Computed values

LDA predicts that Na₂Cs₂PBr in P4mm has an E_f of -1.00 eV/atom.
r2SCAN predicts that a 2D sheet of ordered TaTe₁.₅Se₀.₅ (remark: doubtful: it includes the strain energy of another functional's geometry) has an E_f of -0.48 eV/atom.
PBE gives Rh₆CrB₃ in Cm an E_f of -0.27 eV/atom.
r2SCAN predicts that ordered Mg₀.₅Zn₀.₅O in F4̄3m (remark: doubtful: it includes the strain energy of another functional's geometry) has an E_f of -2.28 eV/atom.